Calculations on rhombohedral SiAs2Te4 (R-3m, rhombohedral) with r2SCAN+rVV10 yield a monolayer electron affinity of 4.25 eV, a geometric thickness of one layer (without vdW radii) of 10.25 Å, a single-layer strain on separation from the parent crystal of -0.5 %, a centre-to-centre layer separation in the crystal of 13.15 Å and a minimum interlayer atom–atom distance of 3.76 Å.
Calculations on monoclinic PtS2Cl2 (C2/m, monoclinic) with r2SCAN+rVV10 yield a monolayer electron affinity of 6.17 eV, a geometric thickness of one layer (without vdW radii) of 4.41 Å, a centre-to-centre layer separation in the crystal of 6.63 Å and a minimum interlayer atom–atom distance of 3.40 Å.
With r2SCAN+rVV10, we obtain for monoclinic YCmCl6 (C2, monoclinic) a monolayer electron affinity of 4.01 eV, a net magnetisation M of the isolated layer of 7 μB per formula unit, a geometric thickness of one layer (without vdW radii) of 2.99 Å, a centre-to-centre layer separation in the crystal of 5.88 Å and a minimum interlayer atom–atom distance of 3.65 Å.
With r2SCAN+rVV10, we obtain for Na2HfI6 (R-3) a monolayer electron affinity of 4.02 eV, a geometric thickness of one layer (without vdW radii) of 3.39 Å, a single-layer strain on separation from the parent crystal of 0.2 %, a centre-to-centre layer separation in the crystal of 6.75 Å and a minimum interlayer atom–atom distance of 4.18 Å.
With r2SCAN+rVV10, we obtain for monoclinic SnKH (P21/m, monoclinic) a monolayer electron affinity of 1.88 eV, a geometric thickness of one layer (without vdW radii) of 3.81 Å, a centre-to-centre layer separation in the crystal of 6.56 Å and a minimum interlayer atom–atom distance of 3.75 Å.
With r2SCAN+rVV10, we obtain for tetragonal Au2BaF12 (P-4m2, tetragonal) a monolayer electron affinity of 7.74 eV, a geometric thickness of one layer (without vdW radii) of 7.88 Å, a single-layer strain on separation from the parent crystal of -7.2 %, a centre-to-centre layer separation in the crystal of 6.51 Å and a minimum interlayer atom–atom distance of 2.69 Å.
Calculations on orthorhombic GeAsTe (Pnna, orthorhombic) with r2SCAN+rVV10 yield a monolayer electron affinity of 3.72 eV, a geometric thickness of one layer (without vdW radii) of 3.91 Å, a centre-to-centre layer separation in the crystal of 6.42 Å and a minimum interlayer atom–atom distance of 3.74 Å.
Calculations on trigonal PtSe2 (P-3m1, trigonal) with r2SCAN+rVV10 yield a monolayer electron affinity of 4.39 eV, a geometric thickness of one layer (without vdW radii) of 2.65 Å, a single-layer strain on separation from the parent crystal of -1.2 %, a centre-to-centre layer separation in the crystal of 5.27 Å and a minimum interlayer atom–atom distance of 3.43 Å.
With r2SCAN+rVV10, we obtain for orthorhombic Au2AgPS4 (I222, orthorhombic) a monolayer electron affinity of 3.60 eV, a geometric thickness of one layer (without vdW radii) of 2.63 Å, a centre-to-centre layer separation in the crystal of 4.48 Å and a minimum interlayer atom–atom distance of 3.41 Å.
With r2SCAN+rVV10, we obtain for trigonal Ca2PoI2 (P-3m1, trigonal) a monolayer electron affinity of 3.17 eV, a geometric thickness of one layer (without vdW radii) of 7.29 Å, a single-layer strain on separation from the parent crystal of 0.0 %, a centre-to-centre layer separation in the crystal of 10.71 Å and a minimum interlayer atom–atom distance of 4.32 Å.
With r2SCAN+rVV10, we obtain for monoclinic SnInS2Br (P21/m, monoclinic) a monolayer electron affinity of 4.41 eV, a geometric thickness of one layer (without vdW radii) of 6.48 Å, a centre-to-centre layer separation in the crystal of 6.34 Å and a minimum interlayer atom–atom distance of 3.41 Å.
With r2SCAN+rVV10, we obtain for triclinic Y2Te5O13 (P-1, triclinic) a monolayer electron affinity of 2.27 eV, a geometric thickness of one layer (without vdW radii) of 10.78 Å, a centre-to-centre layer separation in the crystal of 10.47 Å and a minimum interlayer atom–atom distance of 2.75 Å.
Calculations on triclinic TaS2BrCl (P-1, triclinic) with r2SCAN+rVV10 yield a monolayer electron affinity of 3.76 eV, a geometric thickness of one layer (without vdW radii) of 4.07 Å, a single-layer strain on separation from the parent crystal of 0.0 %, a centre-to-centre layer separation in the crystal of 6.41 Å and a minimum interlayer atom–atom distance of 3.51 Å.
With r2SCAN+rVV10, we obtain for monoclinic NpP2O6F2 (C2/m, monoclinic) a monolayer electron affinity of 5.16 eV, a net magnetisation M of the isolated layer of 3 μB per formula unit, a geometric thickness of one layer (without vdW radii) of 6.38 Å, a centre-to-centre layer separation in the crystal of 5.33 Å and a minimum interlayer atom–atom distance of 2.98 Å.
With r2SCAN+rVV10, we obtain for monoclinic NbS2I2 (C2/m, monoclinic) a monolayer electron affinity of 4.03 eV, a geometric thickness of one layer (without vdW radii) of 4.07 Å, a single-layer strain on separation from the parent crystal of 0.0 %, a centre-to-centre layer separation in the crystal of 6.95 Å and a minimum interlayer atom–atom distance of 3.96 Å.
Calculations on rhombohedral Sn3Bi2Se6 (R-3m, rhombohedral) with r2SCAN+rVV10 yield a monolayer electron affinity of 4.93 eV, a geometric thickness of one layer (without vdW radii) of 17.43 Å, a single-layer strain on separation from the parent crystal of -0.2 %, a centre-to-centre layer separation in the crystal of 20.15 Å and a minimum interlayer atom–atom distance of 3.66 Å.
With r2SCAN+rVV10, we obtain for orthorhombic PtOF2 (Pca21, orthorhombic) a monolayer electron affinity of 8.22 eV, a geometric thickness of one layer (without vdW radii) of 5.71 Å, a single-layer strain on separation from the parent crystal of 0.0 %, a centre-to-centre layer separation in the crystal of 7.48 Å and a minimum interlayer atom–atom distance of 2.64 Å.
Calculations on orthorhombic CuTl2LiS2 (Ibam, orthorhombic) with r2SCAN+rVV10 yield a monolayer electron affinity of 2.49 eV, a geometric thickness of one layer (without vdW radii) of 5.75 Å, a centre-to-centre layer separation in the crystal of 8.26 Å and a minimum interlayer atom–atom distance of 3.78 Å.
Calculations on triclinic VTi2S6 (P-1, triclinic) with r2SCAN+rVV10 yield a monolayer electron affinity of 6.00 eV, a net magnetisation M of the isolated layer of 1 μB per formula unit, a geometric thickness of one layer (without vdW radii) of 2.93 Å, a single-layer strain on separation from the parent crystal of 0.0 %, a centre-to-centre layer separation in the crystal of 5.76 Å and a minimum interlayer atom–atom distance of 3.44 Å.
With r2SCAN+rVV10, we obtain for tetragonal GdOAt (P4/nmm, tetragonal) a monolayer electron affinity of 2.95 eV, a geometric thickness of one layer (without vdW radii) of 6.19 Å, a single-layer strain on separation from the parent crystal of 0.0 %, a centre-to-centre layer separation in the crystal of 9.49 Å and a minimum interlayer atom–atom distance of 4.35 Å.
Calculations on tetragonal CuSr2O2I2 (I4/mmm, tetragonal) with r2SCAN+rVV10 yield a monolayer electron affinity of 5.90 eV, a geometric thickness of one layer (without vdW radii) of 6.78 Å, a single-layer strain on separation from the parent crystal of 0.0 %, a centre-to-centre layer separation in the crystal of 9.91 Å and a minimum interlayer atom–atom distance of 4.25 Å.
Calculations on tetragonal FeMnTe2 (P-4m2, tetragonal) with r2SCAN+rVV10 yield a monolayer electron affinity of 4.43 eV, a geometric thickness of one layer (without vdW radii) of 3.43 Å, a centre-to-centre layer separation in the crystal of 6.30 Å and a minimum interlayer atom–atom distance of 4.04 Å.
With r2SCAN+rVV10, we obtain for ZrGeTeSe3 (Cmc21) a monolayer electron affinity of 3.95 eV, a geometric thickness of one layer (without vdW radii) of 7.06 Å, a centre-to-centre layer separation in the crystal of 8.08 Å and a minimum interlayer atom–atom distance of 3.87 Å.
Calculations on monoclinic InAsTe3 (P21/m, monoclinic) with r2SCAN+rVV10 yield a monolayer electron affinity of 5.16 eV, a geometric thickness of one layer (without vdW radii) of 7.04 Å, a centre-to-centre layer separation in the crystal of 10.24 Å and a minimum interlayer atom–atom distance of 3.95 Å.